First-principles data

## CHP (I4mm)
r2SCAN+D4 results
lattice energy: 24.4 kJ mol⁻¹
lattice energy E_latt excluding the dispersion term: 10.9 kJ mol⁻¹

## PtS2Br6 (P-1)
r2SCAN+rVV10 results
lattice energy: 243.8 kJ mol⁻¹

## HgNO₃ (P2₁/c)
r2SCAN+rVV10 results
lattice energy: 211.4 kJ mol⁻¹

## TaI₄Br (Pmmn)
r2SCAN+rVV10 results
lattice energy: 84.5 kJ mol⁻¹

## SbOF₃ (I4̄3m)
r2SCAN+D4 results
lattice energy: 122.9 kJ mol⁻¹

## WAsOF₇ (P2₁/m)
r2SCAN+D4 results
lattice energy: 90.8 kJ mol⁻¹

## C3O3N3Cl3 (Cm)
r2SCAN+D4 results
lattice energy: 102.0 kJ mol⁻¹
lattice energy E_latt excluding the dispersion term: 59.0 kJ mol⁻¹

## W₃O₂Cl₁₄ (P1̄)
r2SCAN+D4 results
lattice energy: 153.5 kJ mol⁻¹

## PClF₂ (Pnma)
r2SCAN+D4 results
lattice energy: 31.7 kJ mol⁻¹

## PI₄Cl₃ (P1̄)
r2SCAN+D4 results
lattice energy: 103.0 kJ mol⁻¹

## Se₈IBr (P1)
optB86b-vdW results
lattice energy: 287.5 kJ mol⁻¹

## HgSiH₄ (P2₁/m)
r2SCAN+D4 results
lattice energy: 54.2 kJ mol⁻¹

## SiF₄ (I4̄3m)
r2SCAN+D4 results
lattice energy: 40.1 kJ mol⁻¹

## C₅H₂NBrCl₄ (P1)
r2SCAN+rVV10 results
lattice energy: 102.8 kJ mol⁻¹

## AlHg₂Br₄ (P1̄)
r2SCAN+rVV10 results
lattice energy: 320.9 kJ mol⁻¹

## Pt₂C₂O₂Cl₃ (P1̄)
r2SCAN+D4 results
lattice energy: 181.3 kJ mol⁻¹

## AsI3 (P-1)
r2SCAN+D4 results
lattice energy: 81.9 kJ mol⁻¹

## OsC₃O₃I₃ (P1̄)
r2SCAN+D3 results
lattice energy: 233.8 kJ mol⁻¹

## As₆O₅Cl₈ (P1)
r2SCAN+D4 results
lattice energy: 162.3 kJ mol⁻¹

## SbXeF₇ (P2₁/m)
r2SCAN+D4 results
lattice energy: 84.9 kJ mol⁻¹

## SiCCl₃F₃ (C2/m)
r2SCAN+rVV10 results
lattice energy: 51.4 kJ mol⁻¹

## AlICl6 (C2/m)
r2SCAN+D4 results
lattice energy: 125.4 kJ mol⁻¹

## ZnHg₃Cl₄ (P1̄)
r2SCAN+D4 results
lattice energy: 389.9 kJ mol⁻¹

## PSI₂Br (Pnma)
r2SCAN+D4 results
lattice energy: 78.0 kJ mol⁻¹
lattice energy E_latt excluding the dispersion term: 40.6 kJ mol⁻¹

## ReF7 (P-1)
r2SCAN+rVV10 results
lattice energy: 59.0 kJ mol⁻¹

## BHF₂ (P4₁2₁2)
r2SCAN+D4 results
lattice energy: 27.2 kJ mol⁻¹

## S₈O (P2₁)
r2SCAN+D4 results
lattice energy: 105.9 kJ mol⁻¹

## HgHI (P4/nmm)
r2SCAN+D4 results
lattice energy: 58.7 kJ mol⁻¹

## alpha-Se₂Br₂
r2SCAN+rVV10 results
lattice energy: 87.6 kJ mol⁻¹
lattice energy E_latt excluding the dispersion term: 38.7 kJ mol⁻¹

## HgCl2 (Pnma)
rev-vdW-DF2 results
lattice energy: 74.3 kJ mol⁻¹

## PdSe₂Cl₆ (P1̄)
r2SCAN+rVV10 results
lattice energy: 160.0 kJ mol⁻¹

## P₅N₅Cl₁₀ (P1)
r2SCAN+D4 results
lattice energy: 110.2 kJ mol⁻¹